DFT results

When Al4AgCu3O8 (R-3m) is calculated with hybrid DFT (HSE06), the B0 is 179 GPa.

We ran EAM (force field) on CuAg7 (Pmmm) and found that its B0 is 110 GPa.

When cubic perovskite barium bismuth oxide (at 2 GPa) is calculated with DFT (PBEsol), the B0 is 129 GPa. Experimentally, BaBiO3 (C2/m) has a bulk modulus of 157 GPa (high-pressure X-ray diffraction).

We ran PET-OMat-S (machine-learned potential) on MnNb8 (I4/mmm) and found that its B0 is 177 GPa.

We ran PET-OMat-S (machine-learned potential) on Au2SmGe2 (I4/mmm) and found that its B0 is 90 GPa.

We ran HSE12s on InSr (P63/mmc) and found that its B0 is 21 GPa.

When Al3PtCo2 (P3m1) is calculated with SevenNet-0 (machine-learned potential), the B0 is 139 GPa.

When Ge2Si3C2 (R3m) is calculated with PET-OMat-S (machine-learned potential), the B0 is 107 GPa.

When ordered Mg0.875Cd0.125 (P-6m2) is calculated with DFT (PBEsol), the B0 is 40 GPa.

We ran DFT (PBEsol) on PtSbSe (P3m1) and found that its B0 is 71 GPa.

When C7H6FN3O4S2 (P1) is calculated with r²SCAN+D3(BJ), the B0 is 15 GPa.

We ran DFT (r2SCAN) on VPdS2 (P-6m2) and found that its B0 is 118 GPa.